Computed values

YCuGe$_2$ (yttrium copper germanide) (P2$_1$/m) by r²SCAN → stiffness matrix element C$_{11}$ 135 GPa, stiffness matrix element C$_{12}$ 54.8 GPa, stiffness matrix element C$_{13}$ 62.1 GPa, stiffness matrix element C$_{22}$ 171 GPa, stiffness matrix element C$_{23}$ 75.2 GPa, stiffness matrix element C$_{33}$ 161 GPa
PbFe$_3$(P$_2$O$_7$)$_2$ (P2$_1$/c) by r²SCAN+U → stiffness matrix element C$_{44}$ 50.7 GPa, stiffness matrix element C$_{55}$ 52.5 GPa, stiffness matrix element C$_{66}$ 46.7 GPa, stiffness matrix element C$_{15}$ -0.8 GPa, stiffness matrix element C$_{25}$ 8.4 GPa, stiffness matrix element C$_{35}$ 9.0 GPa